Simulation summary

Task: estimate the GLLB-SC result for MgCdS2 (space group R-3m) (-2.4% uniaxial strain along [11-20], other dimensions held) (remark: doubtful).
Answer: electron band mass 0.33 m_e